Simulation summary

| formula | system | functional | remark | ⟨d(Mg–Ge)⟩ (defect Mg, 4 neighbors, 64-site cell, 1 k-point) [angstrom] |
|---|---|---|---|---|
| α-Ge | substitutional Mg (Mg_Ge), at the measured lattice, charge -2, Td symmetry | PBEsol | the cell may be too small | 2.486 |